First-principles data

C13H10F3N3O2 (No. 2)
functional: r2SCAN+rVV10
theoretical least direct gap: 2.54 eV

C8H5FO4 (No. 11)
functional: r2SCAN+rVV10
energy above hull: 186 meV/atom
cohesive energy: 5.36 eV/atom
density: 1.72 g/cm³